Computed values

- tetragonal intermetallic Sc$_5$Ru$_4$Pt (P4/mmm, #123), (101) surface, 6.2 Å thick film: DFT (r2SCAN) average nearest-neighbor distance 2.616 Å, separation of the film's two opposite outermost atomic planes 5.676 Å, minimum interatomic distance 2.561 Å
- hexagonal intermetallic VIrCo (P6$_3$/mmc, #194), Pt replacing Co (Pt$_{\mathrm{Co}}$), 1 of 12 replaced: vdW-DF3-opt1 density of states N(E) averaged over approximately E$_F$ ± 0.4 eV 0.786 states/eV per atom
- cubic intermetallic HgSnBi$_2$ (Fm$\bar{3}$m, #225), (110) surface, 13.5 Å thick film: DFT-PBEsol (remark: doubtful) density of states N(E) averaged over approximately E$_F$ ± 0.2 eV 0.491 states/eV per atom
- orthorhombic thallium manganese chloride (Pnma, #62), (001) surface, 7.2 Å thick film: EV93 largest atomic spin magnetic moment 4.504 Bohr magnetons
- orthorhombic lanthanum oxide LaO$_3$ (Cmcm, #63), (001) surface, 8.3 Å thick film: DFT (r2SCAN) ionization potential 4.4 eV
- Heusler AlCo$_2$Zr, (110) surface, 4.2 Å thick film: DFT (LDA) density of states N(E) averaged over approximately E$_F$ ± 0.2 eV 0.648 states/eV per atom, largest atomic spin magnetic moment 0.000 Bohr magnetons
- orthorhombic intermetallic MnFe$_5$Co$_2$ (Cmm2, #35), (010) surface, 9.9 Å thick film: DFT-PBEsol (remark: doubtful) net magnetization 1.9 μB per atom
- trigonal intermetallic MgLaNi$_2$Ga$_2$ (P$\bar{3}$m1, #164), (11$\bar{2}$0) surface, 8.4 Å thick film: vdW-DF-C09 work function Φ 3.6 eV